SnGe9Si2 in Cm, no. 8, neutral silicon on the germanium site (site 8 of 9), 36-atom cell, from the pure elements by MS1 (remark: doubtful: it includes the strain energy of another functional's geometry) -> formation energy E_f 0.09 eV
La6Ir2PtNi in R3, neutral H interstitial, 30-atom cell, from the pure elements by optPBE-vdW (remark: doubtful: it includes the strain energy of another functional's geometry) -> formation energy E_f -0.63 eV
Y5Ni2Sn in Fmmm, no. 69, neutral tin vacancy defect, 32-atom cell, from the pure elements by HSE06 (remark: doubtful: it includes the strain energy of another functional's geometry) -> formation energy E_f 2.87 eV
La8Ga2Si in P-1, no. 2, neutral lanthanum vacancy defect (next to 1 Ga, 3 La and 2 Si), 33-atom cell, from the pure elements by LDA (remark: doubtful: it includes the strain energy of another functional's geometry) -> formation energy E_f 0.99 eV